DFT results

monoclinic HfO₂ (P2₁/c), Liᵢ defect, charge +1, C1 symmetry, atom: the defect's Li, with 5 O and 2 Hf as neighbours by r2SCAN -> largest eigenvalue of the on-site force-constant matrix (all other atoms held fixed) 12.8 eV/Å², on-site IFC (intermediate axis, other atoms fixed) 6.62 eV/Å², smallest eigenvalue of the on-site force-constant matrix with all other atoms held fixed 1.61 eV/Å²